First-principles data

thortveitite-type Mn$_2$V$_2$O$_7$ by spin-polarised G0W0@HSE06 (with PBE+U's spin-orbit coupling added) => energy separation between spin-up and spin-down conduction band minima from one-shot GW on HSE06 with spin-orbit interaction 0.24 eV, QP band gap E$_g$ (G0W0/HSE06, with SOC) 2.64 eV, separation between the CBM and the lowest empty d state in spin-orbit-corrected one-shot GW starting from HSE06 0.00 eV
Ni(ClO4)2 [R-3] by spin-polarised G0W0@HSE06 (with PBE+U's spin-orbit coupling added) => energy separation between spin-up and spin-down conduction band minima from one-shot GW on HSE06 with spin-orbit interaction 1.76 eV, QP band gap E$_g$ (G0W0/HSE06, with SOC) 7.61 eV, separation between the CBM and the lowest empty d state in spin-orbit-corrected one-shot GW starting from HSE06 0.00 eV
delafossite AgCrO$_2$ by spin-polarised G0W0@HSE06 (with PBE+U's spin-orbit coupling added) => energy separation between spin-up and spin-down conduction band minima from one-shot GW on HSE06 with spin-orbit interaction 0.00 eV, QP band gap E$_g$ (G0W0/HSE06, with SOC) 3.43 eV, separation between the CBM and the lowest empty d state in spin-orbit-corrected one-shot GW starting from HSE06 0.24 eV
Mn$_3$PdO$_8$ (manganese palladium oxide) [#166] by spin-polarised G0W0@HSE06 (with PBE+U's spin-orbit coupling added) => energy separation between spin-up and spin-down conduction band minima from one-shot GW on HSE06 with spin-orbit interaction 0.08 eV, QP band gap E$_g$ (G0W0/HSE06, with SOC) 3.44 eV, separation between the CBM and the lowest empty d state in spin-orbit-corrected one-shot GW starting from HSE06 0.00 eV
1T-Li$_2$MnO$_2$ by spin-polarised G0W0@HSE06 (with PBE+U's spin-orbit coupling added) => energy separation between spin-up and spin-down conduction band minima from one-shot GW on HSE06 with spin-orbit interaction 0.00 eV, QP band gap E$_g$ (G0W0/HSE06, with SOC) 5.56 eV, separation between the CBM and the lowest empty d state in spin-orbit-corrected one-shot GW starting from HSE06 1.29 eV